Relaxed structures from a DFT study of Cd on Al's site in Al7BN8 (Cm)

They can include metastable forms and reference structures, such as a clean host or a free molecule. Learned potentials proposed many of the starting structures, and made any amorphous part.

A periodic cell (Al41B6CdN48, charge +2, net moment 1 μB), relaxed in HSE06 with forces of up to 0.18 eV/Å left:
96
Lattice="9.7657 0 0.0055 4.8829 -9.1373 0.0027 -0.0177 0 -10.5579" pbc="T T T"
N 8.015 -3.1 -10.54
Al 9.9 -3.083 -10.538
Al 9.962 -6.135 -10.434
N 10.584 -7.668 -9.676
Al 12.449 -7.625 -9.672
Al 2.496 -1.579 -9.709
Al 7.36 -1.574 -9.652
N 10.378 -1.517 -9.653
N 5.089 -7.674 -9.627
N 8.268 -6.065 -9.556
Al 2.526 -4.609 -9.636
N 5.515 -4.579 -9.645
N 10.44 -4.563 -9.586
N 5.49 -1.602 -9.618
Cd 7.148 -7.973 -9.522
Al 7.354 -4.411 -9.453
N 8.38 -6.698 -8.3
Al 10.102 -7.491 -7.934
Al 4.955 -4.557 -7.856
Al 4.941 -1.482 -7.854
Al 9.798 -1.549 -7.887
Al 4.875 -7.589 -7.8
N 3.074 -4.698 -7.796
Al 9.829 -4.519 -7.83
N 7.898 -1.56 -7.799
N 2.984 -1.397 -7.766
N 12.763 -7.45 -7.725
N 7.896 -4.174 -7.678
N 10.352 -9.065 -7.021
Al 12.215 -9.103 -6.964
N 5.571 -6.09 -7.01
B 12.243 -6.061 -6.952
N 10.665 -6.004 -6.972
Al 7.376 -5.818 -6.983
Al 2.483 -3.115 -6.972
N 5.679 -2.998 -7.003
N 10.421 -3.013 -6.974
B 7.328 -2.939 -6.958
N 0.848 -0.041 -7.003
B 2.288 -0.449 -6.784
N 2.935 -0.081 -5.454
N 12.75 -6.087 -5.378
N 7.842 -2.992 -5.367
Al 4.869 -6.087 -5.284
N 8.008 -6.099 -5.305
Al 9.893 -6.087 -5.264
N 3.113 -3.072 -5.258
Al 4.986 -3.04 -5.259
Al 9.739 -3.036 -5.266
Al 4.862 -0.005 -5.297
N 12.855 -9.136 -5.245
Al 0.065 -0.019 -5.235
Al 7.333 -7.614 -4.484
N 5.474 -7.602 -4.384
N 10.333 -7.64 -4.363
Al 12.228 -7.643 -4.365
Al 2.465 -4.552 -4.368
N 5.493 -4.595 -4.373
Al 7.365 -4.572 -4.426
N 5.458 -1.491 -4.367
N 10.343 -4.547 -4.345
Al 2.464 -1.629 -4.334
Al 7.338 -1.48 -4.341
N 10.362 -1.549 -4.348
Al 4.917 -7.678 -2.606
Al 9.824 -7.618 -2.58
N 7.866 -7.467 -2.6
N 7.873 -4.787 -2.559
Al 9.824 -4.615 -2.572
Al 4.916 -4.549 -2.607
Al 4.936 -1.553 -2.585
Al 9.823 -1.547 -2.576
N 12.781 -7.758 -2.529
N 3.009 -4.465 -2.535
N 3.021 -1.701 -2.544
N 7.907 -1.436 -2.522
B 7.197 -6.128 -2.237
N 5.749 -6.122 -1.797
N 5.709 -0.023 -1.782
N 10.364 -6.114 -1.671
Al 12.23 -6.112 -1.717
B 2.449 -3.094 -1.734
N 5.534 -3.071 -1.728
Al 7.361 -3.082 -1.701
N 10.575 -3.081 -1.738
Al 2.493 -0.051 -1.743
N 0.66 -0.022 -1.731
B 7.318 -0.05 -1.739
N 2.997 -3.105 -0.152
N 7.839 -0.085 -0.193
N 3.28 -0.204 -0.111
Al 4.987 -6.087 -0.011
N 12.897 -6.067 -0.024
Al 4.887 -3.069 -0.011
Al 9.694 -0.082 -0.049
Al 5.12 -0.039 0.001

A periodic cell (Al41B6CdN48, charge +1), relaxed in HSE06:
96
Lattice="9.7657 0 0.0055 4.8829 -9.1373 0.0027 -0.0177 0 -10.5579" pbc="T T T"
Al 5.003 -6.09 -10.553
N 8.016 -3.087 -10.545
Al 9.902 -3.092 -10.525
Al 5.1 -0.024 -10.548
Al 9.892 -6.117 -10.413
N 10.594 -7.651 -9.68
Al 12.459 -7.613 -9.665
N 8.177 -6.067 -9.724
Al 2.49 -1.568 -9.703
Al 7.36 -1.575 -9.651
N 5.085 -7.684 -9.622
Al 2.537 -4.614 -9.631
N 5.51 -4.559 -9.644
N 10.463 -4.561 -9.577
N 5.492 -1.591 -9.614
N 10.374 -1.521 -9.648
Cd 7.178 -7.942 -9.533
Al 7.372 -4.443 -9.481
N 8.384 -6.703 -8.29
Al 10.055 -7.464 -7.946
Al 4.972 -4.554 -7.856
Al 9.794 -1.566 -7.883
Al 4.937 -1.473 -7.852
Al 4.899 -7.595 -7.801
N 3.093 -4.7 -7.789
Al 9.799 -4.571 -7.842
N 7.894 -1.551 -7.797
N 2.98 -1.412 -7.759
N 12.786 -7.448 -7.713
N 7.876 -4.167 -7.689
N 10.347 -9.051 -7.024
Al 12.211 -9.089 -6.968
N 5.577 -6.088 -7.003
N 10.698 -6.014 -6.959
Al 7.396 -5.842 -7.023
Al 2.472 -3.131 -6.975
N 5.675 -2.987 -6.997
N 10.407 -3.042 -6.981
B 7.32 -2.939 -6.969
N 0.841 -0.06 -6.991
B 12.257 -6.069 -6.945
B 2.286 -0.451 -6.789
N 2.935 -0.083 -5.453
N 12.763 -6.089 -5.36
N 7.841 -2.993 -5.366
Al 4.877 -6.088 -5.283
N 8.01 -6.099 -5.315
Al 9.897 -6.09 -5.27
N 3.106 -3.076 -5.257
Al 4.981 -3.039 -5.259
Al 9.737 -3.045 -5.271
Al 4.863 -0.001 -5.3
N 12.849 -9.135 -5.242
Al 0.06 -0.023 -5.234
Al 7.338 -7.612 -4.487
N 5.478 -7.607 -4.382
N 10.336 -7.641 -4.357
Al 12.231 -7.64 -4.357
Al 2.468 -4.556 -4.36
N 5.494 -4.591 -4.37
Al 7.367 -4.576 -4.434
N 5.455 -1.49 -4.365
N 10.345 -4.55 -4.341
Al 2.462 -1.628 -4.336
N 10.359 -1.555 -4.348
Al 7.337 -1.482 -4.342
Al 4.918 -7.674 -2.602
Al 9.825 -7.611 -2.57
N 7.867 -7.467 -2.603
N 7.873 -4.784 -2.561
Al 9.825 -4.619 -2.567
Al 4.916 -4.55 -2.603
Al 4.932 -1.546 -2.581
Al 9.823 -1.548 -2.572
N 12.782 -7.755 -2.523
N 3.009 -4.463 -2.528
N 3.019 -1.699 -2.549
N 7.908 -1.436 -2.525
B 7.2 -6.128 -2.227
N 5.748 -6.12 -1.803
N 5.711 -0.019 -1.778
N 10.365 -6.11 -1.66
Al 12.227 -6.11 -1.697
B 2.448 -3.093 -1.724
N 5.531 -3.066 -1.728
Al 7.361 -3.079 -1.698
N 10.574 -3.08 -1.734
N 0.659 -0.022 -1.731
Al 2.494 -0.048 -1.737
B 7.319 -0.047 -1.73
N 2.996 -3.1 -0.15
N 7.842 -0.083 -0.192
N 3.285 -0.223 -0.12
N 12.926 -6.061 -0.022
Al 4.885 -3.059 -0.005
Al 9.701 -0.08 -0.04

A periodic cell (Al41B6CdN48, net moment 1 μB), relaxed in HSE06 with forces of up to 0.15 eV/Å left:
96
Lattice="9.7657 0 0.0055 4.8829 -9.1373 0.0027 -0.0177 0 -10.5579" pbc="T T T"
Al 5.061 -0.026 -10.551
N 8.021 -3.042 -10.535
Al 9.901 -3.039 -10.534
Al 2.509 -1.504 -9.659
N 5.215 -7.619 -9.636
N 10.37 -7.597 -9.62
Al 12.291 -7.582 -9.636
Al 2.473 -4.595 -9.643
N 5.48 -4.553 -9.639
N 10.358 -4.592 -9.631
Al 7.344 -4.487 -9.614
N 5.515 -1.575 -9.624
Al 7.379 -1.557 -9.634
N 10.383 -1.484 -9.641
Cd 7.356 -7.666 -9.549
Al 4.949 -4.59 -7.853
Al 4.955 -1.524 -7.856
Al 9.862 -1.523 -7.854
Al 4.905 -7.596 -7.826
Al 9.869 -7.645 -7.811
N 12.761 -7.481 -7.757
N 3.033 -4.708 -7.804
Al 9.837 -4.566 -7.849
N 7.919 -4.462 -7.793
N 7.936 -1.661 -7.795
N 3.045 -1.405 -7.801
N 8.003 -7.777 -7.523
N 5.714 -9.123 -7.004
N 5.544 -6.093 -6.986
N 10.594 -6.086 -7.001
B 12.21 -6.106 -6.985
N 5.717 -3.056 -7.016
Al 2.503 -3.049 -6.995
B 7.336 -3.041 -6.988
N 10.428 -3.048 -7
N 5.564 -0.036 -6.977
Al 7.389 -0.019 -6.965
B 7.366 -9.105 -6.922
Al 7.387 -6.103 -6.931
N 12.745 -6.098 -5.395
N 7.861 -3.042 -5.414
Al 4.878 -6.094 -5.271
Al 9.891 -6.094 -5.25
N 3.138 -3.059 -5.271
Al 5.011 -3.046 -5.263
Al 9.762 -3.048 -5.287
Al 0.138 -0.004 -5.254
N 2.973 -0.035 -5.343
Al 4.874 -0.015 -5.272
N 8.017 -6.069 -5.209
N 8.028 -0.006 -5.246
Al 12.262 -7.654 -4.365
N 5.499 -7.59 -4.354
Al 7.38 -7.584 -4.36
N 10.379 -7.647 -4.363
N 5.491 -4.59 -4.356
Al 7.366 -4.581 -4.375
Al 2.497 -4.543 -4.38
N 10.383 -4.54 -4.364
Al 2.487 -1.588 -4.364
N 10.371 -1.559 -4.355
N 5.502 -1.509 -4.353
Al 7.381 -1.492 -4.364
Al 4.963 -7.63 -2.579
Al 9.84 -7.613 -2.587
Al 9.85 -4.575 -2.591
Al 4.95 -4.55 -2.583
Al 4.95 -1.542 -2.579
Al 9.847 -1.516 -2.577
N 12.812 -7.75 -2.52
N 7.92 -7.476 -2.523
N 7.924 -4.67 -2.539
N 3.038 -4.443 -2.534
N 3.032 -1.692 -2.543
N 7.93 -1.395 -2.521
B 7.336 -6.059 -1.794
N 5.731 -0.004 -1.763
N 5.707 -6.084 -1.742
N 10.435 -6.096 -1.745
Al 12.268 -6.095 -1.727
B 2.462 -3.055 -1.733
N 10.596 -3.052 -1.735
N 5.547 -3.047 -1.708
Al 7.385 -3.029 -1.699
N 0.67 -0.002 -1.718
Al 2.512 -0.024 -1.732
B 7.338 -0.008 -1.735
N 7.939 -5.874 -0.333
N 2.979 -3.072 -0.132
N 3.253 -0.153 -0.095
N 7.835 -0.02 -0.14
Al 4.95 -6.072 0.003
Al 9.851 -6.098 -0.013
N 12.847 -6.069 0.004
Al 4.875 -3.044 0.003
Al 9.731 -0.012 -0.014

A periodic cell (Al41B6CdN48, charge -1), relaxed in HSE06 with forces of up to 0.11 eV/Å left:
96
Lattice="9.7657 0 0.0055 4.8829 -9.1373 0.0027 -0.0177 0 -10.5579" pbc="T T T"
Al 4.863 -3.047 -10.553
Al 4.952 -6.083 -10.545
N 8.019 -3.014 -10.539
Al 9.892 -3.046 -10.534
Al 5.049 -0.018 -10.545
Al 7.377 -4.52 -9.676
Al 2.505 -1.504 -9.66
N 5.181 -7.642 -9.627
Cd 7.361 -7.607 -9.6
N 10.384 -7.591 -9.627
Al 12.3 -7.581 -9.641
Al 2.471 -4.602 -9.646
N 5.488 -4.551 -9.64
N 10.363 -4.591 -9.627
N 5.513 -1.57 -9.622
Al 7.375 -1.554 -9.64
N 10.383 -1.495 -9.639
Al 4.959 -4.592 -7.862
Al 9.831 -4.563 -7.854
Al 4.955 -1.524 -7.857
Al 9.86 -1.524 -7.856
Al 4.905 -7.605 -7.831
Al 9.859 -7.647 -7.828
N 3.036 -4.71 -7.802
N 7.915 -4.452 -7.803
N 7.936 -1.652 -7.798
N 3.044 -1.41 -7.796
N 12.757 -7.479 -7.75
N 7.994 -7.789 -7.533
N 5.714 -9.13 -6.998
N 5.543 -6.099 -6.988
N 10.587 -6.087 -7.002
B 12.206 -6.108 -6.986
Al 2.504 -3.054 -6.994
N 5.715 -3.058 -7.017
B 7.341 -3.054 -7.003
N 10.428 -3.048 -6.997
N 5.558 -0.034 -6.975
Al 7.385 -0.015 -6.966
B 7.365 -9.11 -6.933
Al 7.389 -6.11 -6.949
N 12.744 -6.097 -5.392
N 7.861 -3.043 -5.421
Al 4.878 -6.096 -5.274
Al 9.888 -6.094 -5.251
N 3.136 -3.059 -5.269
Al 9.76 -3.051 -5.285
Al 5.012 -3.049 -5.264
Al 0.14 -0.004 -5.251
N 2.974 -0.035 -5.336
Al 4.872 -0.012 -5.27
N 8.014 -6.073 -5.22
N 8.027 -0.005 -5.245
Al 12.264 -7.652 -4.36
N 5.5 -7.589 -4.352
N 10.381 -7.646 -4.361
N 5.488 -4.592 -4.359
Al 7.368 -4.581 -4.376
Al 2.498 -4.543 -4.374
N 10.385 -4.542 -4.362
Al 2.488 -1.587 -4.359
N 10.371 -1.562 -4.354
N 5.502 -1.51 -4.353
Al 7.382 -1.495 -4.365
Al 7.385 -7.582 -4.349
Al 4.973 -7.621 -2.57
Al 9.838 -7.608 -2.58
Al 4.96 -4.553 -2.577
N 7.92 -4.647 -2.568
Al 9.834 -4.576 -2.586
Al 4.95 -1.538 -2.575
Al 9.847 -1.516 -2.574
N 12.818 -7.744 -2.52
N 7.927 -7.483 -2.521
N 3.043 -4.443 -2.533
N 3.032 -1.692 -2.543
N 7.93 -1.391 -2.526
N 5.731 -0.002 -1.761
N 5.712 -6.079 -1.734
N 10.437 -6.092 -1.743
Al 12.266 -6.091 -1.719
B 7.363 -6.032 -1.724
B 2.465 -3.056 -1.727
N 10.599 -3.052 -1.735
N 5.55 -3.043 -1.71
Al 7.393 -3.031 -1.703
N 0.671 -0.004 -1.718
Al 2.518 -0.019 -1.719
B 7.338 -0.008 -1.728
N 7.933 -5.901 -0.278
N 7.835 -0.019 -0.151
N 2.983 -3.079 -0.13
N 3.248 -0.173 -0.087
Al 9.782 -6.087 -0.017
N 12.861 -6.067 0.004
Al 9.731 -0.017 -0.009

A periodic cell (Al41B6CdN48, charge -2, net moment 1 μB), relaxed in HSE06 with forces of up to 0.11 eV/Å left:
96
Lattice="9.7657 0 0.0055 4.8829 -9.1373 0.0027 -0.0177 0 -10.5579" pbc="T T T"
Al 4.945 -6.074 -10.548
Al 4.856 -3.041 -10.549
N 8.005 -3.009 -10.524
Al 9.879 -3.027 -10.526
Al 5.031 -0.016 -10.538
Al 12.297 -7.572 -9.669
Al 2.471 -4.59 -9.674
Al 7.374 -4.518 -9.667
N 5.182 -7.628 -9.621
Cd 7.357 -7.58 -9.59
N 10.379 -7.585 -9.632
N 10.362 -4.577 -9.631
N 5.487 -4.546 -9.634
N 5.5 -1.564 -9.609
Al 7.364 -1.551 -9.62
Al 2.496 -1.485 -9.64
N 10.372 -1.48 -9.624
Al 4.952 -4.588 -7.856
Al 9.828 -4.554 -7.858
Al 4.896 -7.591 -7.825
Al 9.852 -7.638 -7.832
N 12.747 -7.479 -7.783
N 3.032 -4.69 -7.836
N 7.911 -4.445 -7.794
N 7.928 -1.645 -7.779
Al 4.947 -1.517 -7.844
Al 9.853 -1.515 -7.843
N 3.038 -1.398 -7.776
N 7.988 -7.781 -7.524
N 5.705 -9.12 -6.99
Al 12.265 -9.13 -6.951
N 5.534 -6.09 -6.968
N 10.569 -6.079 -7.019
B 12.202 -6.103 -7.019
Al 2.503 -3.058 -6.983
N 5.709 -3.049 -7.007
B 7.339 -3.039 -6.988
N 10.425 -3.043 -6.992
N 5.554 -0.022 -6.972
B 7.367 -9.103 -6.918
Al 7.38 -6.102 -6.933
N 12.721 -6.088 -5.508
N 7.864 -3.03 -5.414
Al 9.762 -9.136 -5.256
N 3.128 -3.072 -5.252
Al 5.004 -3.04 -5.254
Al 9.767 -3.048 -5.274
N 2.978 -0.03 -5.333
Al 5.014 -9.132 -5.239
N 12.901 -9.11 -5.225
Al 4.843 -6.086 -5.237
N 8.019 -6.064 -5.211
Al 9.901 -6.085 -5.249
N 10.391 -7.634 -4.357
N 5.497 -4.572 -4.357
Al 7.37 -4.571 -4.364
N 10.396 -4.536 -4.358
Al 7.381 -1.476 -4.353
N 5.509 -7.592 -4.349
Al 7.387 -7.575 -4.336
Al 12.294 -7.578 -4.315
Al 2.529 -4.597 -4.329
Al 2.486 -1.586 -4.348
N 10.367 -1.553 -4.348
N 5.498 -1.501 -4.347
Al 4.922 -7.583 -2.576
Al 9.856 -7.604 -2.573
Al 4.909 -4.575 -2.583
N 7.932 -4.648 -2.558
Al 9.853 -4.562 -2.58
Al 4.938 -1.54 -2.565
Al 9.834 -1.494 -2.564
N 12.781 -7.866 -2.452
N 7.941 -7.467 -2.512
N 3.007 -4.301 -2.466
N 3.024 -1.637 -2.533
N 7.922 -1.422 -2.518
Al 12.308 -6.08 -1.814
N 5.542 -9.111 -1.713
Al 7.389 -9.122 -1.706
N 5.731 -6.07 -1.719
N 10.458 -6.082 -1.748
B 7.373 -6.018 -1.718
N 5.537 -3.054 -1.708
B 2.457 -3.008 -1.71
Al 7.38 -3.045 -1.696
N 10.577 -3.018 -1.719
N 5.711 -0.018 -1.743
B 7.33 -0.031 -1.711
N 7.949 -5.888 -0.271
N 2.977 -3.04 -0.103
N 3.228 -0.15 -0.068
N 7.828 -0.035 -0.122
Al 9.8 -6.076 -0.027
N 12.856 -6.057 -0.038
Al 9.723 -0.004 -0.006

A periodic cell (Al41B6CdN48, charge -3), relaxed in HSE06 with forces of up to 0.10 eV/Å left:
96
Lattice="9.7657 0 0.0055 4.8829 -9.1373 0.0027 -0.0177 0 -10.5579" pbc="T T T"
Al 4.852 -3.045 -10.552
N 7.995 -3.013 -10.516
Al 9.87 -3.019 -10.525
Al 5.019 -0.022 -10.537
Al 12.294 -7.573 -9.703
Al 2.474 -4.588 -9.708
Al 7.375 -4.524 -9.665
N 5.184 -7.625 -9.622
Cd 7.355 -7.564 -9.584
N 10.375 -7.588 -9.642
N 5.489 -4.55 -9.634
N 10.363 -4.572 -9.64
N 5.492 -1.569 -9.602
Al 7.358 -1.557 -9.605
Al 2.49 -1.478 -9.623
N 10.365 -1.475 -9.616
N 3.032 -4.679 -7.876
Al 4.949 -4.593 -7.856
Al 9.827 -4.555 -7.867
Al 4.89 -7.587 -7.826
Al 9.85 -7.639 -7.84
N 12.742 -7.489 -7.824
N 7.91 -4.445 -7.792
N 7.926 -1.645 -7.765
Al 4.944 -1.519 -7.836
Al 9.85 -1.514 -7.834
N 3.035 -1.4 -7.761
N 7.987 -7.783 -7.519
B 12.203 -6.107 -7.061
N 5.703 -9.12 -6.986
N 5.53 -6.091 -6.959
N 10.558 -6.08 -7.043
Al 2.507 -3.076 -6.974
N 5.709 -3.051 -7.004
B 7.342 -3.037 -6.979
N 10.426 -3.046 -6.993
N 5.555 -0.02 -6.973
B 7.37 -9.107 -6.907
Al 12.267 -9.114 -6.942
Al 7.376 -6.103 -6.923
N 12.707 -6.087 -5.61
N 7.872 -3.026 -5.411
Al 9.921 -6.085 -5.254
Al 9.779 -3.054 -5.268
N 2.986 -0.036 -5.331
Al 5.011 -9.128 -5.233
Al 9.774 -9.13 -5.25
N 12.9 -9.084 -5.213
Al 4.809 -6.087 -5.21
N 8.03 -6.065 -5.209
N 3.129 -3.098 -5.239
Al 5.001 -3.045 -5.248
N 5.525 -7.599 -4.352
N 10.401 -7.631 -4.357
N 5.514 -4.567 -4.36
Al 7.379 -4.572 -4.358
N 10.407 -4.54 -4.358
Al 7.396 -7.576 -4.329
Al 12.329 -7.498 -4.27
Al 2.564 -4.676 -4.284
Al 2.49 -1.6 -4.344
N 10.368 -1.553 -4.346
N 5.5 -1.502 -4.346
Al 7.384 -1.461 -4.348
Al 4.873 -7.555 -2.59
Al 9.879 -7.608 -2.572
N 7.947 -4.655 -2.554
Al 4.862 -4.605 -2.597
Al 9.876 -4.557 -2.579
Al 4.931 -1.553 -2.563
Al 9.826 -1.482 -2.562
N 7.957 -7.462 -2.507
N 3.02 -1.598 -2.529
N 7.918 -1.458 -2.516
N 12.755 -7.958 -2.407
N 2.982 -4.208 -2.421
Al 12.347 -6.079 -1.916
N 10.476 -6.081 -1.755
N 5.533 -9.094 -1.716
Al 7.381 -9.099 -1.702
N 5.753 -6.071 -1.716
B 7.382 -6.02 -1.721
N 5.529 -3.073 -1.712
Al 7.372 -3.067 -1.696
B 2.455 -2.967 -1.698
N 10.564 -2.994 -1.709
B 7.325 -0.067 -1.698
N 5.697 -0.043 -1.732
N 7.963 -5.886 -0.269
N 12.857 -6.057 -0.079
N 2.976 -3.013 -0.084
N 3.214 -0.142 -0.057
N 7.826 -0.059 -0.101
Al 4.96 -6.075 -0.003
Al 9.815 -6.074 -0.041
Al 9.719 0 -0.008

A periodic cell (Al41B6CdN48, net moment 1 μB), relaxed in HSE06 with forces of up to 0.13 eV/Å left:
96
Lattice="9.7657 0 0.0055 4.8829 -9.1373 0.0027 -0.0177 0 -10.5579" pbc="T T T"
Al 4.949 -6.082 -10.551
N 8.017 -3.026 -10.542
Al 9.89 -3.047 -10.534
Al 5.129 -0.011 -10.548
Al 7.376 -4.519 -9.665
N 5.201 -7.647 -9.632
Cd 7.348 -7.58 -9.579
N 10.38 -7.584 -9.625
Al 12.306 -7.571 -9.633
Al 2.476 -4.595 -9.633
N 5.492 -4.555 -9.644
N 10.37 -4.588 -9.628
N 5.507 -1.569 -9.624
Al 7.377 -1.563 -9.633
Al 2.477 -1.524 -9.606
N 10.373 -1.489 -9.636
Al 4.96 -4.597 -7.862
Al 9.835 -4.564 -7.854
Al 4.958 -1.529 -7.851
Al 4.899 -7.612 -7.829
Al 9.872 -7.647 -7.821
N 3.04 -4.707 -7.796
N 7.918 -4.462 -7.806
N 7.931 -1.659 -7.796
Al 9.85 -1.529 -7.847
N 3.044 -1.411 -7.785
N 12.756 -7.479 -7.749
N 7.993 -7.806 -7.559
N 5.711 -9.134 -6.998
N 5.544 -6.106 -6.993
N 10.589 -6.087 -7.002
B 12.206 -6.107 -6.981
Al 2.502 -3.061 -6.981
N 5.714 -3.062 -7.018
B 7.336 -3.053 -6.997
N 10.427 -3.05 -6.994
N 5.557 -0.037 -6.978
Al 7.383 -0.018 -6.965
B 7.358 -9.12 -6.923
Al 7.386 -6.104 -6.947
N 12.745 -6.096 -5.39
N 7.861 -3.047 -5.42
Al 4.878 -6.097 -5.275
N 3.138 -3.055 -5.258
Al 5.014 -3.051 -5.263
Al 9.761 -3.053 -5.281
N 2.974 -0.034 -5.347
Al 4.875 -0.013 -5.272
N 8.019 -6.08 -5.227
Al 9.894 -6.095 -5.25
Al 0.137 -0.006 -5.248
N 8.028 -0.006 -5.247
Al 12.264 -7.654 -4.363
N 5.501 -7.591 -4.353
Al 7.382 -7.582 -4.362
N 10.382 -7.648 -4.364
N 5.49 -4.595 -4.362
Al 7.369 -4.586 -4.378
Al 2.498 -4.541 -4.37
N 10.385 -4.543 -4.361
Al 2.488 -1.581 -4.359
N 5.501 -1.51 -4.356
Al 7.381 -1.494 -4.37
N 10.375 -1.561 -4.349
Al 4.965 -7.617 -2.576
Al 9.843 -7.601 -2.59
N 7.92 -4.662 -2.561
Al 4.962 -4.551 -2.583
Al 9.839 -4.576 -2.588
Al 4.963 -1.54 -2.583
Al 9.84 -1.515 -2.575
N 12.815 -7.743 -2.518
N 7.927 -7.478 -2.528
N 3.045 -4.429 -2.524
N 3.04 -1.673 -2.517
N 7.927 -1.391 -2.526
Al 7.376 -9.129 -1.759
N 5.728 0 -1.77
N 5.711 -6.08 -1.738
N 10.44 -6.091 -1.744
Al 12.267 -6.085 -1.72
B 7.357 -6.033 -1.744
B 2.457 -3.05 -1.726
N 5.549 -3.043 -1.711
Al 7.39 -3.035 -1.708
N 10.598 -3.046 -1.732
N 0.662 0 -1.711
B 7.339 -0.007 -1.74
N 7.935 -5.938 -0.283
N 2.987 -3.047 -0.128
N 3.269 -0.191 -0.1
N 7.816 -0.018 -0.145
Al 9.8 -6.08 -0.021
N 12.863 -6.057 0.006
Al 4.89 -3.051 0.004
Al 9.711 -0.018 -0.009

A periodic cell (Al41B6CdN48, charge +3), relaxed in DD-RSH-CAM with forces of up to 0.15 eV/Å left:
96
Lattice="9.7657 0 0.0055 4.8829 -9.1373 0.0027 -0.0177 0 -10.5579" pbc="T T T"
Al 10.057 -6.149 -10.462
N 8.012 -3.096 -10.536
Al 9.893 -3.069 -10.544
N 10.583 -7.684 -9.678
Al 12.45 -7.637 -9.686
Al 2.495 -1.573 -9.702
Al 7.359 -1.567 -9.651
N 10.38 -1.51 -9.652
Cd 7.127 -7.934 -9.622
N 5.071 -7.662 -9.631
Al 2.514 -4.604 -9.634
N 5.519 -4.592 -9.645
N 10.407 -4.566 -9.586
N 5.492 -1.604 -9.618
N 8.375 -6.036 -9.437
Al 7.339 -4.358 -9.427
N 8.421 -6.643 -8.322
Al 10.197 -7.528 -7.923
Al 4.94 -4.564 -7.856
Al 4.942 -1.489 -7.854
Al 9.803 -1.541 -7.885
Al 4.86 -7.595 -7.802
N 3.057 -4.697 -7.798
Al 9.847 -4.48 -7.811
N 7.902 -1.569 -7.798
N 2.985 -1.39 -7.765
N 12.735 -7.461 -7.733
N 7.903 -4.18 -7.667
N 10.365 -9.086 -7.011
N 5.564 -6.098 -7.017
B 12.238 -6.055 -6.958
N 10.626 -6 -6.979
Al 2.489 -3.102 -6.964
N 5.675 -3.01 -7.005
N 10.43 -2.994 -6.964
N 0.849 -0.034 -7.005
Al 12.225 -9.13 -6.948
Al 7.352 -5.786 -6.944
B 7.331 -2.944 -6.947
B 2.289 -0.443 -6.785
N 2.932 -0.079 -5.456
N 12.738 -6.088 -5.399
N 7.84 -2.995 -5.366
Al 4.861 -6.091 -5.28
N 8 -6.098 -5.297
Al 9.881 -6.088 -5.254
N 3.114 -3.074 -5.256
Al 4.986 -3.044 -5.257
Al 9.737 -3.032 -5.258
Al 4.858 -0.015 -5.293
Al 0.07 -0.021 -5.229
N 7.979 -0.003 -5.243
Al 7.328 -7.617 -4.481
N 5.472 -7.602 -4.387
N 10.332 -7.644 -4.372
Al 12.226 -7.647 -4.372
Al 2.463 -4.552 -4.373
N 5.494 -4.6 -4.377
Al 7.363 -4.569 -4.41
N 5.459 -1.498 -4.367
N 10.343 -4.548 -4.349
Al 2.465 -1.631 -4.334
Al 7.338 -1.481 -4.338
N 10.366 -1.55 -4.346
Al 4.919 -7.682 -2.611
Al 9.824 -7.624 -2.591
N 7.863 -7.47 -2.596
N 7.869 -4.791 -2.552
Al 9.822 -4.617 -2.578
Al 4.916 -4.549 -2.615
Al 4.939 -1.562 -2.588
Al 9.821 -1.546 -2.579
N 12.784 -7.76 -2.536
N 3.01 -4.466 -2.538
N 3.021 -1.709 -2.544
N 7.906 -1.443 -2.519
B 7.195 -6.131 -2.235
N 5.745 -6.125 -1.794
Al 2.489 -0.067 -1.754
N 5.706 -0.026 -1.784
N 10.371 -6.12 -1.689
Al 12.237 -6.115 -1.742
B 2.444 -3.095 -1.743
N 5.529 -3.078 -1.724
Al 7.353 -3.085 -1.696
N 10.571 -3.083 -1.738
B 7.315 -0.057 -1.748
N 0.659 -0.024 -1.729
N 7.835 -0.087 -0.192
N 2.991 -3.107 -0.136
N 3.284 -0.203 -0.115
Al 9.683 -0.087 -0.056
Al 4.954 -6.079 -0.02
N 12.862 -6.065 -0.026
Al 4.884 -3.068 -0.012
Al 5.121 -0.053 -0.008
